Q: What does RPBE on PBEsol geometries give for Mo interstitial at the 1/2⟨111⟩ 71° mixed dislocation in Mo (Im$\bar{3}$m) (slip vector 1/2⟨111⟩ on (110), line sense along ⟨111⟩, one defect per 8.1 Å of dislocation length) (remark: the same calculation in r2SCAN missed its lab check in other metals; may not be converged with the cell's size)?
A: The binding energy to the dislocation (positive = attractive) is 6.52 eV.

Task: estimate the RPBE on PBEsol geometries result for interstitial Cl at the 1/2⟨111⟩ edge dislocation in W (Im-3m) (Burgers vector 1/2⟨111⟩, line along ⟨112⟩, glide plane (110), one defect per 7.7 Å of line) (remark: the same calculation in r2SCAN missed its lab check).
Answer: binding energy to the dislocation (positive = attractive) 5.96 eV

Q: What does HSE06 on r2SCAN geometries give for Sn on Si's site at the perfect 60° dislocation in Si (Fd-3m) (Burgers vector 1/2⟨110⟩, line along ⟨110⟩, glide plane (111), core structure: glide set, with a 5/7 ring and its core atoms paired along the line, one defect per 15.4 Å of line) (remark: the same calculation in r2SCAN missed its lab check)?
A: The defect–dislocation interaction energy at defect charge q = 0, with attraction counted as positive is 0.81 eV.

Task: estimate the DFT (r2SCAN) result for sodium interstitial at the 90-degree C-core basal-plane Shockley partial in SiC (P6$_3$mc) (4H polytype, Burgers vector 1/3⟨1-100⟩, line along ⟨11-20⟩, glide plane (0001), core structure: glide set, with the double-period reconstruction, one defect per 12.3 Å of line) (remark: this method missed its lab check in Si).
Answer: dislocation binding energy for a Fermi level 0.48 eV above the valence band maximum, positive if attractive 2.03 eV and dislocation binding energy for a Fermi level 2.4 eV above the valence band maximum, positive if attractive 4.07 eV

Q: What does DFT (r2SCAN) give for As-site S at a perfect (undissociated) screw dislocation in GaAs (F$\bar{4}$3m) (Burgers vector 1/2⟨110⟩, line along ⟨110⟩, core structure: glide set, reconstructed with a double period, one defect per 16.0 Å of line) (remark: this method missed its lab check in Si)?
A: The dislocation binding energy for a Fermi level 0.14 eV above the valence band maximum, positive if attractive is 0.54 eV and the dislocation binding energy for a Fermi level 0.79 eV above the valence band maximum, positive if attractive is 1.33 eV.

Task: estimate the dielectric-dependent r2SCAN hybrid on r2SCAN geometries result for a Ge vacancy in the core of the 30° partial dislocation of Shockley type in Ge (Fd$\bar{3}$m) (Burgers vector 1/6⟨112⟩, line along ⟨110⟩, glide plane (111), core structure: glide set, with its core atoms paired along the line, one defect per 16.1 Å of line) (remark: the same calculation in r2SCAN missed its lab check in Si; an electronic state is unsure).
Answer: binding energy to the dislocation (positive = attractive) for a mid-gap Fermi level, charge state -1 at the core and -2 in the bulk 1.33 eV

Q: What does DFT (r2SCAN) give for interstitial chlorine at the 30° Shockley partial with an cadmium core in CdTe (F$\bar{4}$3m) (Burgers vector 1/6⟨112⟩, line along ⟨110⟩, glide plane (111), core structure: glide set, unreconstructed, one defect per 18.5 Å of line) (remark: this method missed its lab check in Si; includes the potential of a charged line, which depends on the cell)?
A: The defect–dislocation interaction energy at defect charge q = -1, with attraction counted as positive is 1.45 eV.

Q: What does r2SCAN on PBEsol geometries give for substitutional Ir on the Cu site at the 1/2⟨110⟩ 60° dislocation in Cu (Fm$\bar{3}$m) (slip vector 1/2⟨110⟩ on (111), line sense along ⟨110⟩, one defect per 7.6 Å of dislocation length) (remark: this method missed its lab check)?
A: The binding energy to the dislocation (positive = attractive) is 0.07 eV.

Task: estimate the HSE06 on r2SCAN geometries result for the Ga vacancy at the threading edge (a-type) dislocation in GaN (P63mc) (Burgers vector 1/3⟨11-20⟩, line along [0001], glide plane (1-100), core structure: 5/7 ring, one defect per 10.4 Å of line) (remark: the same calculation in r2SCAN missed its lab check in Si).
Answer: dislocation binding energy for a Fermi level 1.6 eV above the valence band maximum, positive if attractive 5.78 eV and dislocation binding energy for a Fermi level 2.8 eV above the valence band maximum, positive if attractive 3.32 eV

Q: What does r2SCAN on PBEsol geometries give for Si on Ir's site at the 1/2⟨110⟩ 60° dislocation in Ir (Fm-3m) (Burgers vector 1/2⟨110⟩, line along ⟨110⟩, glide plane (111), one defect per 8.1 Å of line) (remark: this method missed its lab check in other metals)?
A: The binding energy to the dislocation (positive = attractive) is 0.81 eV.

Q: What does DFT (PBEsol) give for interstitial F at the 60° dislocation with Burgers vector b = 1/2⟨110⟩ in Rh (Fm$\bar{3}$m) (slip vector 1/2⟨110⟩ on (111), line sense along ⟨110⟩, one defect per 8.0 Å of dislocation length) (remark: the same calculation in r2SCAN missed its lab check in other metals)?
A: The binding energy to the dislocation (positive = attractive) is 2.29 eV.